{"formula": "PtPdNi2Si2", "sg": "P4mm, no. 99", "case": "point defect Si_Pt⁰, 24-atom cell, from the pure elements", "xc": "GGA-PBEsol", "E_f [eV]": 2.44}
{"formula": "TiNb2Cu", "sg": "P4mm, no. 99", "case": "substitutional vanadium on the Ti site, 1 in 8", "xc": "r2SCAN meta-GGA", "electronic density of states near the Fermi level (within about 0.4 eV) [states/eV per atom]": 0.977}
{"formula": "Hf2S3Te", "sg": "C2/m", "case": "sheet, 2 layers", "xc": "HISS+SOC", "remark": "doubtful: this k-mesh is coarse for a metal", "VBM depth below vacuum [eV]": 5.54}
{"formula": "D019 MoCo3", "sg": "P6_3/mmc, no. 194", "case": "point defect Rh_Co, 1 in 18", "xc": "SevenNet-l3i5 (machine-learned potential)", "energy of substitution [eV]": 0.04}
{"formula": "BaCoSi2", "case": "(100)-oriented film, about 10 Å thick (on the ordered crystal's own axes), with Ca for the outermost Ba", "xc": "AM05", "electronic density of states near the Fermi level (within about 0.2 eV) [states/eV per atom]": 0.756}
{"formula": "ZrAgAl", "sg": "P-62m, no. 189", "case": "(10-10) surface plane, 5.9 Å film", "xc": "r²SCAN+SOC", "remark": "doubtful: it includes the strain energy of another functional's geometry", "surface formation energy [J m⁻²]": 1.94}
{"formula": "TaRhP", "sg": "P31m, no. 157", "case": "point defect V_P⁰ (3-fold site), 27-atom cell, from the pure elements", "xc": "TM", "remark": "doubtful: it includes the strain energy of another functional's geometry", "E_f [eV]": 4.09}
{"formula": "TiCrIr6", "sg": "P4/mmm, no. 123", "xc": "r2SCAN meta-GGA", "electronic density of states near the Fermi level (within about 0.4 eV) [states/eV per atom]": 0.743, "spin polarization around the Fermi energy [%]": 26.67, "highest spin magnetic moment among all atomic sites [μ_B]": 2.189}
{"formula": "Cd2GeAs4", "sg": "Pnma, no. 62", "case": "point defect Sb_Ge, 1 in 4", "xc": "r2SCAN meta-GGA", "unit-cell parameter a [Å]": 7.328, "b [Å]": 7.575, "lattice constant c [Å]": 12.76, "avg. dopant–NN distance (4 neighbors) [Å]": 2.679, "ΔV/V (per-atom volumes) [%]": 2.003}
{"formula": "Zr3Hf2TiPd6", "sg": "Cmmm, no. 65", "xc": "r2SCAN meta-GGA", "density [g/cc]": 10.13, "average nearest-neighbor distance [Å]": 2.765, "unit-cell parameter a [Å]": 4.500, "b [Å]": 13.52, "lattice constant c [Å]": 7.094, "average nearest-neighbor distance around Ti (CN = 8) [Å]": 2.698}
{"formula": "Rh2AsSb", "sg": "P21/c", "case": "(001) surface, 8.7 Å film", "xc": "GGA-PBEsol", "surface formation energy [J m⁻²]": 1.63}
{"formula": "TiSn3S3Se5", "sg": "Pm", "case": "sheet, 1 layer", "xc": "PET-OMat-S+D3(BJ) (machine-learned potential)", "cleaving energy [J m⁻²]": 0.36}
{"formula": "KLi6TaO6", "sg": "R-3m, no. 166", "case": "point defect V_Ta⁰, 56-atom cell, from the pure elements", "xc": "r²SCAN+D3(BJ)", "E_f [eV]": 18.60}
{"formula": "Ba2SrTaO6", "sg": "P2_1/c, no. 14", "case": "point defect Na_Sr, 1 in 4", "xc": "r2SCAN meta-GGA", "unit-cell parameter a [Å]": 6.148, "b [Å]": 6.086, "lattice constant c [Å]": 10.56, "avg. dopant–NN distance (6 neighbors) [Å]": 2.368, "ΔV/V (per-atom volumes) [%]": -1.597}
{"formula": "InGaAl4SbAs5", "sg": "Cm, no. 8", "xc": "r2SCAN meta-GGA", "V/N [A^3/atom]": 24.8}
{"formula": "cubic perovskite caesium cadmium chloride", "case": "point defect V_Cl⁰, 35-atom cell, from the pure elements", "xc": "HSE06 hybrid DFT", "remark": "doubtful: it includes the strain energy of another functional's geometry", "E_f [eV]": 2.96}
{"formula": "Sr8PtBi5", "sg": "I-4", "case": "neutral Pt-on-Bi antisite (site 1 of 2), 28-atom cell", "xc": "r2SCAN meta-GGA", "electronic density of states near the Fermi level (within about 0.4 eV) [states/eV per atom]": 0.477}
{"formula": "La8P4Se2S", "sg": "C2/m", "xc": "HSE06 hybrid DFT", "electronic density of states near the Fermi level (within about 0.4 eV) [states/eV per atom]": 0.423, "E_mix (ref. La8P4S3 and La8P4Se3, both C2/m) [meV/atom]": 6.555}
{"formula": "CuB2C8N8", "case": "P substituting for N (site 1 of 3) in a sheet, 1 in 8", "xc": "r2SCAN meta-GGA", "remark": "doubtful", "VBM depth below vacuum [eV]": 7.03}
{"formula": "Sc2InAlN4", "sg": "P4mm, no. 99", "case": "(110) surface plane, 8.9 Å film", "xc": "HSE06 hybrid DFT", "computed E_g (direct) [eV]": 2.303}
{"formula": "CrRu3", "sg": "Imm2, no. 44", "case": "(100) surface plane, 8.0 Å film", "xc": "TASK", "electronic density of states near the Fermi level (within about 0.2 eV) [states/eV per atom]": 1.080}
{"formula": "Hg3S2Se", "sg": "Cm", "case": "neutral Hg vacancy (next to 3 S and 1 Se), 36-atom cell, from the pure elements", "xc": "HSE06 hybrid DFT", "remark": "doubtful: it includes the strain energy of another functional's geometry", "E_f [eV]": 3.21}
{"formula": "Cd5SeTe4", "sg": "Imm2, no. 44", "xc": "PET-OMat-S (machine-learned potential)", "remark": "without LO-TO splitting", "highest phonon wavenumber at q = 0 (without LO–TO splitting) [cm^-1]": 167}
{"formula": "Ti3TaAl2C2", "sg": "P3m1", "case": "Ag substituting for Ti (site 2 of 3), 1 in 12", "xc": "GGA-PBEsol", "energy of substitution [eV]": 3.87}